Computed values

According to r²SCAN-D4//ωB97X-D3(BJ), the gas-phase EI fragmentation pathway C₄F₁₀ + e⁻ → CF₃CFCF₂CF₃ + F⁺ + 2e⁻ (parent molecule: decafluorobutane) has a thermochemical threshold energy at 0 K of 22.27 eV. According to HSE06-D3//r²SCAN+rVV10, SiMeCl3 adsorbed on α-cristobalite SiO2(101) with 4.9 single silanols per nm² (molecular adsorption, coverage 0.61 nm⁻²) (remark: the same calculation in r2SCAN+rVV10 missed its lab check) has an adsorption energy (negative if bound) of -0.57 eV. According to rev-vdW-DF2, S_Rh in the outermost atomic layer of Rh(100) (S does not stay on-site when relaxed) has a height of S above the clean surface's top atoms of 1.27 Å, a displacement of S from the lattice site of 2.33 Å, a distance from S to the nearest Rh of 2.27 Å, a Bader charge of S of -0.27 e and a largest displacement of a host atom of 0.07 Å. At the r²SCAN+rVV10 level, dichlorobis(cyclopentadienyl)hafnium adsorbed on a full inhibitor layer of bis(dimethylamino)dimethylsilane (bound by SiMe2(NMe2)2 → SiC4H12N* + C2H6N*; 1.3 per nm²) on bare W(110) surface (1.48 nm² periodic slab model) (remark: not checked against measurements; the inhibitors move aside, over an unknown barrier) shows a molecular adsorption energy (negative if bound) of -0.46 eV. At the r²SCAN with a full core hole level, an O atom (neighbours Zn at 1.91 Å (which has 3 O), Zn at 2.00 Å (4 O), Zn at 2.01 Å (4 O), In at 2.14 Å (5 O); 3.08 Å from the defect) at an O vacancy (charge +2; the missing O was bonded to 2 In and 2 Zn; nearest metals In at 2.2 Å, Zn at 2.5 Å, Zn at 2.5 Å, In at 2.7 Å and In at 3.2 Å) in amorphous indium-zinc oxide (1:3 In:Zn) (remark: such values missed their lab check; a learned potential made the glass) shows a shift of the onset of the O K-edge absorption (relative to the same atom without the defect) of 0.22 eV and a shift of the centroid of the O K-edge absorption (relative to the same atom without the defect) of 0.10 eV. According to r²SCAN, an O atom (bonded to 1 Ga and 3 Zn at 1.86 to 2.16 Å) in low-density amorphous InGaZnO₄ (5.53 g/cm³) (defect-free, melt-quenched sample 5) (remark: such values missed their lab check; a learned potential made the glass) has a quadrupole coupling C_Q of ¹⁷O of 3.80 MHz and a field-gradient asymmetry η of 0.87. At the rev-vdW-DF2 level, TiBr* on N/Ti-terminated TiN(100) shows a net Bader charge on the adsorbate of 0.16 e, a work function change on adsorption (one adsorbate per 1.07 nm²) of 0.49 eV and a highest harmonic wavenumber of the adsorbate of 340 cm-1. According to r²SCAN + T-matrix and Boltzmann transport, an yttrium-for-gallium substitution in β-Ga₂O₃ (octahedral Ga position, charge q = 0, defect density 1e20 cm⁻³, BTE-RTA at 300 K) (remark: this method missed its lab check) has a phonon frequency (below which 50% of the heat is carried) of 2.1 THz and a phonon mean free path (below which 50% of the heat is carried) of 69 nm. According to PBEsol + dilute-defect thermodynamics, W5Si3 in I4/mcm (0.2 at.% excess Si) (remark: the same calculation in r2SCAN missed its lab check on diffusion in compounds) has an effective activation energy at 300 °C of diffusion by the Si vacancy, formation plus migration (along c) of 2.98 eV, an effective activation energy at 300 °C of diffusion by the W vacancy, formation plus migration (along c) of 2.81 eV and an effective activation energy at 300 °C of diffusion by the Si interstitial, formation plus migration (along c) of 4.34 eV. At the r²SCAN level, a regular Si-O bond near the interface of HfO2/SiO2 on Si0.75Ge0.25(001) strained to Si (0.5 Å into the amorphous SiO2 from interface 1, the upper (001) face of Si0.75Ge0.25 against SiO2, total charge 0, reaction: Si-O + NH3 → Si-NH2 + H-O) (remark: one path at one site in one model; the products have a lower arrangement; not checked against measurements) shows a reverse barrier of 0.43 eV and a reaction energy (final less initial state) of 2.70 eV. At the RPBE ΔSCF on r²SCAN+rVV10 geometries level, an S atom (bonded to 2 C, and to Ru and Al of the surface) of intact adsorbed thiophene on clean (110) surface of RuAl (1.00 nm⁻² coverage) (remark: its lab check passed, but had no case like this; at best metastable, as a reacted form is lower) shows a core-level S 2p3/2 binding energy (from the Fermi level, calibrated to one measured line) of 163.14 eV. At the HSE06 level, wurtzite AlN with Mg on 12.5% of the cation sites and compensating vacancies on 4.17% of the N sites (stress-free, one quasi-random Al42Mg6N46 cell) (remark: the same calculation in r2SCAN+rVV10 missed its lab check) shows an optical permittivity perpendicular to c of 4.23 and an optical permittivity along c of 4.44. According to r²SCAN + spin-orbit coupling, LaAuSb in P6₃/mmc (cell and coordinates from the r²SCAN meta-GGA) (remark: without dispersion, so weakly bound layers or chains may lie too far apart; its Fermi surface is small, so slight doping could change this greatly) has a mean Fermi velocity of 4.13 ×10⁵ m/s. At the r²SCAN+rVV10 level, a boron adatom on ruthenium (0001) (remark: not checked against measurements) shows an adsorption energy from the free atom (negative if bound) of -6.557 eV. According to HSE06, a titanium-for-zirconium substitution in baddeleyite (ZrO₂) (charge -2, spin 1, about C1 symmetry, nucleus: Ti with 7 O at 2.15 to 2.35 Å, part of the defect and with the most spin) (remark: transition-metal guests' couplings missed their lab check; the orbital term is left out, and may be large) has an axial ⁴⁷Ti hyperfine coupling b (A∥ = a + 2b) of -2.96 MHz. At the transition-state theory on RPBE with r²SCAN+rVV10's prefactor level, a single iridium adatom at the B-type step edge, with its triangular microfacet, on copper (111) (remark: the same calculation in r2SCAN+rVV10 missed its lab check on barriers; the adatom is metastable, as it's lower once it enters or rearranges the surface) shows a rate per path of hopping on the terrace (25 °C) of 3e+10 s⁻¹ and a rate per path of hopping on the terrace (100 °C) of 7e+10 s⁻¹. At the r²SCAN level, an In atom (bonded to 6 O; 3.69 Å from the defect) at an O vacancy holding one H (charge +1; as H on metal; the missing O was bonded to 2 In, 1 Ga and 1 Zn; nearest metals Zn at 1.8 Å, In at 2.0 Å, In at 2.1 Å, Ga at 2.8 Å and Ga at 3.5 Å) in amorphous In-Ga-Zn oxide (In:Ga:Zn = 3:1:2) (remark: such values missed their lab check, which had only other elements; a learned potential made the glass) shows a quadrupole coupling C_Q of ¹¹⁵In of 98 MHz and a field-gradient asymmetry η of 0.20. According to HSE06 ΔSCF on r²SCAN geometries, an oxygen vacancy defect in bixbyite Y₂O₃ (charge +2, atom: O with 4 Y at 2.17 to 2.50 Å, 2.9 Å from the defect) (remark: such values missed their lab check) has a core-level O 1s binding-energy shift (relative to the perfect crystal) of 0.76 eV. According to HSE06 on r²SCAN+rVV10 geometries, wurtzite AlN with 41.7% Lu on the cation sublattice (unstressed, one Al₂₈Lu₂₀N₄₈ SQS, uniform polarity inversion across the flat-layer hexagonal state) has a calculated band gap (at the transition state) of 2.53 eV. According to PW6B95-D3(BJ)//ωB97X-D3(BJ), the gas-phase abstraction Ir(EtCp)(cod) + CH3 → Ir(cyclo[C(CHCH3)CHCHCHCH])(cod) + CH4 (cod: 1,5-cyclooctadiene) (remark: the same calculation in ωB97M-V missed its lab check on transition metals' reaction enthalpies) has a reaction enthalpy at 298 K of -73.8 kJ/mol. At the RPBE//r²SCAN+rVV10 level, the etch step (*Si)Si(OH)3 + HF(g) → *SiH + SiF(OH)3(g) (HF breaking the last Si-Si back bond) on Si(111) with a single hydrogen atom chemisorbed on each first-layer silicon atom (lateral cell size: 1.15 nm²) (remark: r2SCAN+rVV10 missed its lab check on barriers) shows an activation barrier (from the adsorbed state) of 1.65 eV, a transition-state energy (relative to the separated reactants) of 1.37 eV and a reverse barrier (from the adsorbed products) of 2.73 eV. According to scalar-relativistic r²SCAN, the helium–mercury neutral-atom pair in isolation (for the lowest-energy unrestricted determinant found) has an expectation value of S² (1.4 Å apart) of 0.00, an expectation value of S² (1.5 Å apart) of 0.00, an expectation value of S² (1.6 Å apart) of 0.00, an expectation value of S² (1.8 Å apart) of 0.00, an expectation value of S² (2 Å apart) of 0.00 and an expectation value of S² (2.2 Å apart) of 0.00. According to rev-vdW-DF2 on r²SCAN+rVV10 geometries, the reaction Si-O + H2 → Si-H + H-O of one molecule with one Si-O bond in Si₃₆O₇₅H₆ model of amorphous SiO₂ with a 1:6 OH-to-Si ratio (attack on the Si of an SiO4 unit at one 1.63 Å bond chosen for a low saddle point, leaving O shared by 2 Si with a bridging angle of 138°) (remark: barely checked against measurements; the glass is a bond-switching model; probably about 0.2 eV too low, to judge by coupled cluster on molecules) has a transition-state energy (relative to the free gas and the empty glass) of 2.04 eV and an activation barrier (from the molecule's lowest state beside the bond) of 2.16 eV. According to r²SCAN+rVV10//rev-vdW-DF2, Hf(NH₃)Cl₄* dissociation to Hf(NH₂)Cl₄* + H* on the HfN(100) surface exposing both Hf and N (remark: the same calculation in rev-vdW-DF2 missed its lab check; the program warned about an electronic state; a much lower path may exist) has an activation barrier from the adsorbed reactant of 1.73 eV.